{"formula": "GaAs", "case": "As_i, charge 0, spin 1/2, about Cs symmetry, nucleus: As with 4 Ga at 2.42 to 2.46 Å, 4.03 Å from the atom with the most spin, mean of 2 alike", "xc": "PBEsol on HSE06 geometries", "remark": "the isotropic part lacks core polarization; in a test radical the isotropic part was over 25% off the all-electron value", "isotropic ⁷⁵As hyperfine coupling a [MHz]": 35.7, "axial ⁷⁵As hyperfine coupling b (A∥ = a + 2b) [MHz]": 3.68}
{"formula": "alpha-quartz SiO2", "case": "Ge_Si–As_Si complex, charge 0, spin 1/2, about C1 symmetry, nucleus: As with 4 O at 1.73 to 1.86 Å, part of the defect and with the most spin", "xc": "DD-PBE0 on HSE06 geometries", "remark": "this charge is never the stable one; the isotropic part lacks core polarization", "isotropic ⁷⁵As hyperfine coupling a [MHz]": 3972, "axial ⁷⁵As hyperfine coupling b (A∥ = a + 2b) [MHz]": 91.0}